Simulation summary

Q: What does r2SCAN+rVV10 give for the band of the O-H stretch of hydrogen-bonded OH bonded to Ga and In (the higher in wavenumber of 2 such; one mode per cell) at the reacting site before the step O-H* + O-WF5* → (O)2WF4* + HF (earlier: WF6 binds at O-H and loses F as HF) on amorphous InGaZnO4 surface carrying 6.9 × 10¹⁴ OH/cm² (cell area 1.2 nm²) (remark: one small patch, and a learned potential made the glass)?
A: The mean bond length ⟨r⟩ of the stretching bonds is 0.972 Å, the Cartesian IFC between the bonded atoms in the bond direction is 45.5 eV/Å² and the H···F H-bond distance is 1.98 Å.

Task: estimate the ωB97X-D3(BJ) result for the Ta(CH3)3Cl + GeH3Cl abstraction channel of the gas-phase Ta(CH3)3Cl2 + GeH3 reaction.
Answer: Ta Hirshfeld charge (first product) 0.62 e, newly formed Ge–Cl bond distance in product 2 2.15 Å, Ge–Cl Mayer bond order in the second product (new bond) 1.01 and Hirshfeld charge at the Ge center of the second product 0.33 e

Q: What does HSE06 on r2SCAN+rVV10 geometries give for Ca/W co-doped orthorhombic Pbcn HfO2 with 6.25% Ca and 6.25% W on the cation sites (σ = 0, single SQS configuration, Hf28Ca2W2O64) (remark: not checked against measurements)?
A: The highest occupied energy level vs. that of the polar Pca2_1 polymorph, aligned on the anions is -0.26 eV and the ΔE_CBM vs polar Pca21 phase (anion alignment) is 0.14 eV.

Task: estimate the r2SCAN+rVV10 result for H-terminated diamond(100)-(2×1), one H per dimer atom, after adsorption of 3.0 HF per nm² (1.01 nm² surface cell) (remark: a rebuilt layer, which a real surface needn't reach).
Answer: initial-state mean Bader charge of the surface carbon atoms that go on to bond 1 added F 0.01 e, mean net atomic charge (Bader) after modification, surface C with 1 added F neighbours 0.42 e, mean C–C back-bond length before modification, for back bonds that stay intact, surface C bonded to 1 of the added F 1.566 Å and post-modification average C–C back-bond distance (unbroken bonds) at surface C sites with 1 added F 1.560 Å

Task: estimate the DFT-LDA result for gallium and lutetium co-doped AlN, rocksalt phase, at 16.7% and 16.7% of the cation sites, respectively (σ = 0, single SQS configuration, Al32Ga8Lu8N48) (remark: the same calculation in HSE06 missed its lab check).
Answer: calculated band gap (counting any defect levels) 2.5 eV

Task: estimate the r2SCAN meta-GGA result for the recoil ejection of Cl from the surface of H-covered Si(110) (one H on each first-layer Si) after incorporating 1.6 HCl units per nm² of surface (Cl recoil perpendicular to and away from the surface, outermost site, 1 Cl–Si surface bond, cell area 1.25 nm², 0 K).
Answer: length of the Cl-Si bond anchoring it to the surface prior to recoil 2.06 Å and pre-recoil Bader charge Q_B of the Cl that receives the kick -0.75 e

Q: What does PBEsol ΔSCF on r2SCAN+rVV10 geometries give for a Cl atom (in Cl2HSi; bonded to Si; Cl-Si 2.11 Å) of reacted SiHCl3 (split into Cl2HSi (on O) and Cl (on In)) on pristine bixbyite-type In2O3(111) (at a coverage of 0.56/nm²) (remark: not checked against measurements; other products may be lower)?
A: The Cl 2p3/2 XPS chemical shift referenced to the Cl atom bonded to Si in the free SiHCl3 molecule is -0.93 eV.

Q: What does PBEsol on rescaled r2SCAN geometries give for cleavage through a sheet of Ca on Al sites in the (10-10) plane of aluminium nitride [P6_3mc, hexagonal] (wurtzite-type, 1 Ca per 4 planar primitive cells (1.62 at./nm²), electrically neutral cell, fracture through the 1.79 Å gap between atomic planes, Al and N in the outermost layer of each face) (remark: not checked against measurements)?
A: The change in work of separation per Ca solute atom vs. the undoped crystal, without surface relaxation is -2.03 eV, the critical stress σ_c for rigid cleavage, estimated at the r²SCAN peak-stress opening is 38.4 GPa and the relative change in peak traction compared with the pure crystal, estimated at the r2SCAN peak opening is -8.8 %.

Task: estimate the PBEsol ΔSCF on r2SCAN+rVV10 geometries result for an O atom (bonded to C and Ti, and to Rh of the surface; one of 3 alike) of intact adsorbed Ti(OMe)4 on Rh(111) (clean surface) (at a coverage of 1.01/nm²) (remark: not checked against measurements).
Answer: core-level O 1s binding-energy shift (relative to O bonded to C and Ti in gaseous Ti(OMe)4, after adding the adsorbate-free surface's work function) -0.77 eV

Task: estimate the ωB97X-D3(BJ) result for the gas-phase abstraction by NH2 from Cu(iPr-amd), giving Cu(CH3CH(CH3)NC(CH3)NC(CH3)CH3) and NH3 (iPr-amd: N,N'-diisopropylacetamidinate).
Answer: 298 K reaction entropy at 1 bar 0.2 J/(mol K) and ΣZPE(products) − ΣZPE(reactants) 6.4 kJ/mol

Q: What does r2SCAN+rVV10 give for a neutral Bi atom on Si's site in H-covered Si(001)-2×1, strained by −1.5% in its plane (2.29 nm² surface cell) (remark: this method missed its lab check; the dopant has lost some of that site's bonds)?
A: The energy of the atom in the outermost layer relative to the ninth layer is -0.29 eV.

Task: estimate the optB88-vdW on rev-vdW-DF2 geometries result for an ordered monolayer of the amine C6H7N (R-NH2 → RNH2*, R = phenyl) on unmodified aluminum (111) (molecules packed at 4.84 per nm², 2 to a cell) (remark: not checked against measurements; a thicker slab binds a little more weakly; not every molecule is bonded to the surface).
Answer: ΔE_rxn per molecule (vs uncoated surface + gas, negative if favourable) -0.95 eV

Q: What does DD-PBE0 on HSE06 geometries give for a nearest-neighbor F(O)–La(Hf) pair in ordered Hf0.5Zr0.5O2 [Pc, monoclinic] (polar orthorhombic phase, Hf and Zr in alternate (001) planes, charge +1, spin 1/2, on the O site with 1 Hf and 2 Zr at a mean 2.11 Å, about C1 symmetry, nucleus: Zr with 7 O at 2.02 to 2.29 Å, 4.02 Å from the atom with the most spin) (remark: a lower, rearranged state exists; the isotropic part is numerically unsure by about 3 MHz; the isotropic part lacks core polarization)?
A: The ⁹¹Zr isotropic hyperfine coupling constant is -14.1 MHz.

Q: What does r2SCAN-D4//rev-vdW-DF2 give for solid Ce2(OtBu)8 (molecular solid, space group: P21/c, formula units per primitive cell: 2) (remark: the same calculation in rev-vdW-DF2 missed its lab check on differences between like compounds; melting and decomposition are ignored; this method overstates metal-organics' vapor pressures, on average over tenfold; a very soft mode may overstate the entropy and pressure)?
A: The log10 vapour pressure (Pa) at 25 °C is -1.7, the log10 vapour pressure (Pa) at 50 °C is 0.2, the log10 vapour pressure (Pa) at 100 °C is 3.2, the log10 vapour pressure (Pa) at 150 °C is 5.5 and the sublimation temperature at 1 Torr vapor pressure is 353 K.

Q: What does rev-vdW-DF2 give for the reaction Ni(dmap)2* → Ni(dmap)* + dmap* on Al/Ni-terminated NiAl(110) precovered with 4.9 C2H5 per nm² (1.64 nm² cell, dmap: 1-dimethylamino-2-propoxide) (remark: the layer rearranges into a higher form than its reference, and a lower one may exist; the saddle is mainly another motion than the bond's breaking; DFT didn't follow the whole path)?
A: The TS Ni···O distance (bond cleavage) is 1.93 Å, the magnitude of the TS imaginary frequency with the slab atoms held fixed is 88 cm-1, the total net Bader charge of the adsorbed species in the TS geometry is -0.43 e and the ZPVE correction to the forward barrier height is -0.05 eV.

Task: estimate the r2SCAN on r2SCAN+rVV10 geometries result for a C atom (bonded to 2 O and C, and to O of the surface) of intact adsorbed EtCOOH on pristine monoclinic HfO2(-111) (at a coverage of 0.76/nm²) (remark: at best metastable, as a reacted form is lower; a bond of the surface opens).
Answer: ground-state QTAIM charge of C 1.57 e, C Bader charge (core-hole state, incl. hole charge) 0.45 e and screening electrons gained by the adsorbate with the core hole (Bader count, which overstates charge transfer) 0.70